First-principles data

At the DFT-PBEsol level, B20 CoSi shows a volume of 11 Å3/atom.

At the r2SCAN+rVV10 level, the (100) surface of rubidium copper telluride RbCuTe2 (P21/c, #14) shows an IP of 2.8 eV.

According to NEVPT2, the magnesium aluminum oxide Mg7Al22O40 (Cm, #8) has a position of the ³T_2(³F) band of Ni²⁺ of 1.341 eV, a Ni²⁺ ³A_2 → ³T_1(F) transition energy of 2.25 eV and a Ni(II) ³T1(P) d–d band energy of 3.79 eV.

According to DFT (r2SCAN), the zirconium nickel silicide ZrNi2Si3 (I4/mmm, #139) has an E_f of -0.7 eV/atom.

According to the study of adsorption in HSE06+D4 (starting from r2SCAN's structures), the (110) surface of Al2GeS (I-42d) has a ΔE_H* (HSE06+D4) of -0.16 eV.

At the r2SCAN+rVV10 level, the lithium copper selenide LiCuSe2 (Pnnm, #58) shows a calculated band gap of 0.2 eV.

According to DFT (r2SCAN), intermetallic HfZr2Fe9 (R-3m, #166) has an E_f of -0.1 eV/atom.

According to HSE06+D3, BeAl2SiN4 (I-4, #82) has a calculated lowest direct bandgap of 4.69 eV and a density ρ of 3.36 g/cm^3.

According to DFT (r2SCAN), the (110) surface of SrCa7Ti8O24 (I-4m2) has a γ_surf of 1.2 J/m^2.

According to DFT (r2SCAN), intermetallic PrPt4In (F-43m, #216) has a volume of 19 Å3/atom.

According to DFT (r2SCAN), interstitial P in Mn2Fe7 (P-3m1) has a binding energy of a single interstitial P atom of -0.15 eV, an effective volume of one added phosphorus atom of 12.9 Å³ and a change in total magnetic moment of the cell on adding one P atom of -0.35 μB.

At the r2SCAN+rVV10 level, the (10-14) surface of sodium yttrium selenide NaYSe2 (R-3m, #166) shows an IP of 5.3 eV.

According to hybrid DFT (HSE06), the copper zirconium sulfide Cu4ZrS4 (I-42m, #121) has an E_f of -0.8 eV/atom.

At the a search for surface states (r2SCAN) level, Cu2MgSiSe4 (Pmn21, #31) shows a calculated intrusion of empty surface bands into the bulk gap of 0.00 eV, a calculated band gap narrowing due to occupied surface states of 0.00 eV and a calculated total extent of surface states into the band gap of 0.00 eV.

At the DFT (r2SCAN) level, the palladium bismuth antimonide Pd6BiSb (Pmma, #51) shows an E_f of -0.3 eV/atom.

At the r2SCAN+rVV10 level, Rh2BiSb (P-6m2) shows an E_f of -0.4 eV/atom.